Simulation summary

rock-salt PbSe, -2.4% [111] uniaxial strain by GFN1-xTB (tight binding) -> energy relative to the unstrained cell 2.396 meV/atom, uniaxial stress, positive in tension -1.212 GPa